First-principles data

α-quartz SiO2(0001) with 9.7 geminal silanols per nm², etch step (*O)2SiF2 + HCOOH(g) → (*O)SiF2(OCHO) + *OH (HCOOH breaking the Si-O back bond), 1.44 nm² cell by RPBE//r2SCAN+rVV10 (remark: r2SCAN+rVV10 missed its lab check on barriers) -> activation energy from the adsorbed state 2.23 eV, relative energy of the transition state, with the separated reactants as zero 2.01 eV, reverse activation barrier, Ea,rev 0.60 eV
H-terminated Si(110) except at the reaction site, reaction Al(CH3)3(g) → Al(CH3)2* + CH3* (dissociative adsorption) at two bonded surface atoms (bare Si and bare Si), 1.25 nm² surface cell by r2SCAN+rVV10 (remark: this method missed its lab check on barriers; a barrierless path may exist; the saddle may be that of another motion) -> activation energy from the adsorbed state 0.02 eV, ΔE‡ measured from the infinitely separated reactants -0.80 eV, barrier for the reverse reaction 1.87 eV